HSEsol predicts that the sodium iron phosphide NaFeP (P4/nmm) has a DOS within ~0.2 eV of EF of 0.233 states/eV per atom.

r²SCAN+D4 gives Ga4NPAs2 (Amm2) a calculated highest occupied to lowest unoccupied eigenvalue gap of 0.000 eV.

PBEsol predicts that a 2D form of ordered MoS1.25Se0.5Te0.25 (remark: doubtful) has an EA of 3.7 eV.

SevenNet-0 (machine-learned potential) predicts that BaSr5S2Te2Se2 (Pm) has an arithmetic mean of the Voigt and Reuss shear moduli of 20.14 GPa, a Young's modulus (Voigt–Reuss–Hill average) of 51.33 GPa, a maximum zone-centre vibrational frequency of the computational cell of 209.6 1/cm, a mixing energy relative to Ba3STeSe and Sr3STeSe in the P2/m structure of 9.471 meV atom⁻¹, a Hill-averaged Poisson ratio of 0.275 and an aggregate compressional wave velocity VP of 3.857 km s⁻¹.

r2SCAN predicts that ordered Ga0.6Al0.4As (I-4m2) has a cell volume per atom of 23 A^3/atom.

r2SCAN predicts that Sc2SbTe (R3m) has a lattice parameter a of 4.091 Å, a c-axis lattice parameter of 21.41 Å, a density ρ of 5.445 g cm⁻³, an average nearest-neighbor distance of 2.915 Å and a shortest interatomic contact of 2.865 Å.

r2SCAN gives Ti4GaC2As (P-6m2) a DOS within ~0.4 eV of EF of 0.470 states/eV per atom.

TASK gives SrInAlS4 (P4/nbm) a calculated electronic band gap of 3.3 eV.

r²SCAN+SOC predicts that a (100)-oriented surface of rubidium silver niobium sulfide Rb2AgNbS4 (Fddd) (thickness t = 4.4 Å) (remark: doubtful: it includes the strain energy of another functional's geometry) has a specific surface energy of 1.0 J/m^2.

HISS gives the (11-20) surface of Na2TiTeO6 (R-3) (5.4 Å film) a calculated electronic band gap of 5.0 eV.

PBEsol gives the (11-20) surface of CaYRh4Sn2 (P-6m2) (6.7 Å film) a DOS within ~0.2 eV of EF of 0.631 states/eV per atom.

HSE06 gives the neutral silicon vacancy (site 2 of 8) in titanium platinum palladium silicide TiPt4Pd3Si8 (Pm) (32-atom host supercell) a DOS within ~0.4 eV of EF of 0.268 states/eV per atom.